Within MACE-MPA-0 (machine-learned potential), Sr2ZrRuO6 in P4/mmm (remark: not the ground state) is found to have a bulk modulus of 156 GPa.
Within PET-OMat-S (machine-learned potential), TaTiSiGe in Pm is found to have a bulk modulus of 159 GPa.
Within MACE-MPA-0 (machine-learned potential), Cu2BaGeO4 in P-3m1 is found to have a bulk modulus of 51 GPa.
AuSbSn2 in P-3m1 was studied in GGA-PBE, where its bulk modulus equals 56 GPa.
PtCuAl in P3m1 was studied in PET-OMat-S (machine-learned potential), where its bulk modulus equals 144 GPa.
Within r²SCAN, Ru3Rh in P-6m2 is found to have a bulk modulus of 322 GPa.
Within GGA-PBE, PdAuSn8 in C222 is found to have a bulk modulus of 52 GPa.
Within MACE-MPA-0+D3(BJ) (machine-learned potential), SrPbZr2O6 in Amm2 is found to have a bulk modulus of 125 GPa.